crystal  space group  case  theory  remark  result
TiFe4In  No. 216  +1.6% biaxial strain parallel to (111)  PBEsol  doubtful  density of states within about 0.2 eV of the Fermi level 0.693 states/eV per atom; spin polarisation near the Fermi level 7.22 %; largest spin moment on one atom 1.777 μB; magnetocrystalline anisotropy (positive for an easy axis) 0.001 meV/atom; magnetocrystalline anisotropy per volume (positive for an easy axis) 0.010 MJ/m³; orbital moment of the most magnetic element 0.045 μB
Y2Au2In  No. 127  -  LAK  -  density of states within about 0.2 eV of the Fermi level 0.617 states/eV per atom
Mo2ReS4Se2  No. 156  -  r²SCAN+D3(BJ)  -  density of states within about 0.2 eV of the Fermi level 0.296 states/eV per atom
Fe2Mn3Pt2Ni  No. 25  -1.5% biaxial strain parallel to (001)  PBEsol  -  density of states within about 0.2 eV of the Fermi level 1.095 states/eV per atom; spin polarisation near the Fermi level 21.14 %; largest spin moment on one atom 2.826 μB; energy relative to the unstrained cell 2.774 meV/atom; mean in-plane stress, positive in tension -2.021 GPa
Al4NP2Sb  No. 156  at the lattice parameters of Ga4NP2Sb  LDA  -  density of states within about 0.2 eV of the Fermi level 0.115 states/eV per atom
W2NbS5Te  No. 156  -  r2SCAN  -  density of states within about 0.2 eV of the Fermi level 0.309 states/eV per atom
Ir2Ga2Ge  No. 164  -  r2SCAN  -  density of states within about 0.2 eV of the Fermi level 0.346 states/eV per atom
Cr2RhPt  No. 65  -  TM  not the ground state; doubtful  density of states within about 0.2 eV of the Fermi level 1.138 states/eV per atom; mean Fermi velocity 3.021 10⁵ m/s
YSc2S3  No. 164  -2% strain applied along the [11-20] axis  r2SCAN  -  density of states within about 0.2 eV of the Fermi level 0.472 states/eV per atom; energy relative to the unstrained cell 2.646 meV/atom; uniaxial stress, positive in tension -2.179 GPa
Mn2Fe5Co  No. 156  -  r2SCAN  doubtful: a missing or small moment may come from starting with too little spin, or none  density of states within about 0.2 eV of the Fermi level 1.221 states/eV per atom
HfRhPtZn  No. 119  -  LDA  -  density of states within about 0.2 eV of the Fermi level 0.282 states/eV per atom; mean Fermi velocity 7.335 10⁵ m/s
Ru7Al3  No. 12  -  r²SCAN+SOC  -  density of states within about 0.2 eV of the Fermi level 0.706 states/eV per atom
VMo6Cr  No. 65  -  r2SCAN  -  density of states within about 0.2 eV of the Fermi level 0.565 states/eV per atom; shear modulus (Hill average) 118.9 GPa; Young's modulus (Hill average) 309.9 GPa; Poisson's ratio (Hill average) 0.303; longitudinal speed of sound in a polycrystal 6.659 km/s; transverse speed of sound in a polycrystal 3.540 km/s
Ti5C4N  No. 71  +2.25% biaxial strain parallel to (010)  LDA  -  density of states within about 0.2 eV of the Fermi level 0.216 states/eV per atom
PuCoC2  No. 38  +0.75% biaxial strain parallel to (001)  PBEsol  -  density of states within about 0.2 eV of the Fermi level 1.781 states/eV per atom; mean Fermi velocity 0.806 10⁵ m/s; spin polarisation near the Fermi level 87.17 %; largest spin moment on one atom 4.354 μB; energy relative to the unstrained cell 1.085 meV/atom; mean in-plane stress, positive in tension 1.946 GPa
Ta5W4  No. 164  -  LDA  -  density of states within about 0.2 eV of the Fermi level 0.777 states/eV per atom
Ir3Rh5  No. 123  -  r2SCAN  -  density of states within about 0.2 eV of the Fermi level 1.074 states/eV per atom
ScHfAs  No. 129  -  PBEsol  -  density of states within about 0.2 eV of the Fermi level 0.824 states/eV per atom; shear modulus (Hill average) 53.89 GPa; Young's modulus (Hill average) 139.0 GPa; elastic constant C11 144.2 GPa; elastic constant C12 95.83 GPa; elastic constant C13 73.71 GPa
MgHf3N4  No. 139  -  r2SCAN  -  density of states within about 0.2 eV of the Fermi level 0.193 states/eV per atom
epsilon-nickel nitride  -  -1% strain applied along the [11-20] axis  PBEsol  -  density of states within about 0.2 eV of the Fermi level 0.594 states/eV per atom; energy relative to the unstrained cell 0.624 meV/atom; uniaxial stress, positive in tension -2.004 GPa
NbB3  No. 166  -  LDA  -  density of states within about 0.2 eV of the Fermi level 0.098 states/eV per atom
NiAu5  P2/m  -  r2SCAN  -  density of states within about 0.2 eV of the Fermi level 0.434 states/eV per atom
Pd2Al  No. 12  -  BEEF-vdW  -  density of states within about 0.2 eV of the Fermi level 0.305 states/eV per atom
TiV2Cr  No. 71  -  LDA  -  density of states within about 0.2 eV of the Fermi level 1.356 states/eV per atom; mean Fermi velocity 2.911 10⁵ m/s